{"formula": "BaTiO3 (perovskite, 8 f.u.) with 1 Y-for-Ti and 1 Ta-for-Ti substitutions", "case": "lowest arrangement found, stress-free, space group Cm, pseudocubic axes a ≤ b ≤ c", "xc": "r2SCAN+rVV10", "remark": "not checked against measurements; the cell is polar, so this may be a frozen ferroelectric's response; includes local shifts around the defects", "P_ionic from formal oxidation states [μC/cm2]": 24.0}
{"formula": "anatase (TiO2)_8 containing 4 substitutional Hf at Ti positions", "case": "one quasi-random cell, stress-free, space group P21, the ideal anatase cell's axes a ≤ b", "xc": "LDA", "remark": "not checked against measurements; the cell is polar, so this may be a frozen ferroelectric's response; includes local shifts around the defects", "P_ionic from formal oxidation states [μC/cm2]": 1.5}
{"formula": "perovskite SrTiO3:Ca (4 Ca_Sr per 8 f.u.)", "case": "one quasi-random cell, (001) film at -2% biaxial strain, space group P42mc, pseudocubic axes a ≤ b", "xc": "PBEsol", "remark": "not checked against measurements; the perovskite cell's tilts and polarity may come from its cation order; for one orientation of the dopants; the cell is polar, so this may be a frozen ferroelectric's response; omits the quantum motion that keeps real SrTiO3 non-polar; includes local shifts around the defects", "P_ionic from formal oxidation states [μC/cm2]": 40.8}
{"formula": "rutile-structured TiO2 with 2 aluminum substituted for titanium and 1 missing oxygen atom per 16 formula units", "case": "lowest arrangement found, (101) film clamped to the lattice of MoO2, space group P1, the ideal rutile cell's axes", "xc": "LDA", "remark": "not checked against measurements; the rutile cell can't hold a distortion that may lower it; for one orientation of the dopants; the cell is polar, so this may be a frozen ferroelectric's response; undoped rutile TiO2 comes out much too soft; includes local shifts around the defects", "P_ionic from formal oxidation states [μC/cm2]": 9.0}
{"formula": "TiO2 (rutile phase, 8-f.u. supercell, 1 O replaced with S)", "case": "stress-free, space group Cm, the ideal rutile cell's axes a ≤ b", "xc": "r2SCAN+rVV10", "remark": "not checked against measurements; the cell is polar, so this may be a frozen ferroelectric's response; undoped rutile TiO2 comes out much too soft; includes local shifts around the defects", "P_ionic from formal oxidation states [μC/cm2]": 28.7}
{"formula": "(001)-stacked superlattice of perovskite-structured SrTiO3 and SrZrO3", "case": "1 and 1 cation planes in turn, stress-free, space group Pc, pseudocubic axes a ≤ b", "xc": "LDA", "remark": "not checked against measurements; the cell is polar, so this may be a frozen ferroelectric's response; its symmetry isn't settled; omits the quantum motion that keeps real SrTiO3 non-polar", "P_ionic from formal oxidation states [μC/cm2]": 13.7}
{"formula": "TiO2 (rutile phase, 8-f.u. supercell, 5 Ti replaced with Hf)", "case": "one quasi-random cell, stress-free, space group Imm2, the ideal rutile cell's axes a ≤ b", "xc": "PBEsol", "remark": "not checked against measurements; the cell is polar, so this may be a frozen ferroelectric's response; undoped rutile TiO2 comes out much too soft; includes local shifts around the defects", "P_ionic from formal oxidation states [μC/cm2]": 10.4}
{"formula": "(110)-oriented TiO2/ZrO2 superlattice in the rutile structure", "case": "3 and 1 cation planes in turn, stress-free, space group Pm, the ideal rutile cell's axes a ≤ b", "xc": "PBEsol", "remark": "not checked against measurements; the rutile cell can't hold a distortion that may lower it; functionals give different space groups; the cell is polar, so this may be a frozen ferroelectric's response; undoped rutile TiO2 comes out much too soft", "P_ionic from formal oxidation states [μC/cm2]": 8.3}